DFT results

TiB2 in P6/mmm, AlB2-type, uniaxial tension along [2-1-10], other stress components relaxed; DFT-r2SCAN (remark: past the first instability in r2SCAN); shortest B-B distance (among the unstrained crystal's neighbours, at the highest stress) 1.72 Å; longest B-B distance (among the unstrained crystal's neighbours, at the highest stress) 2.08 Å; shortest Ti-B distance (among the unstrained crystal's neighbours, at the highest stress) 2.33 Å; longest Ti-B distance (among the unstrained crystal's neighbours, at the highest stress) 2.60 Å